Calculated properties

formula, symmetry, system, method, calculated bandgap energy [eV], measured
PdCo3, P4/mmm, -, vdW-DF-cx, 0.00, -
In2PAs, P-4m2, -, r²SCAN+D4, 0.59, -
Bi5SbTe9, -, "sheet, -1% biaxial strain in its plane", HSEsol, 1.33, -
TiZnLi2H8, P-1, -, PBE0, 3.13, -
TaCrC2, R-3m, on the lattice of TaWC2, DFT (PBE), 0.00, -
ZnCdS2, P-6m2, -, DFT (r2SCAN), 0.48, -
Sn2ZrSi3O12, P1, on the lattice of ZrTi2Si3O12, HSE03, 4.48, -
ZrHfSn2O6, P4/mmm, -, HSE06@PBE, 2.74, -
α-SnO, P4/nmm, -1.2% biaxial strain in the (001) plane, WC, 0.00, "unstrained SnO (P4/nmm): band gap = 0.7 eV (indirect, optical absorption)"
Hf2ZrS3Se3, P3m1, -, r²SCANh, 0.99, -
antifluorite K2Se, -, -, PBEsol0, 3.83, -
Zr2TiHfO8, P-42m, +3% uniaxial strain along [001], DFT (PBEsol), 3.36, -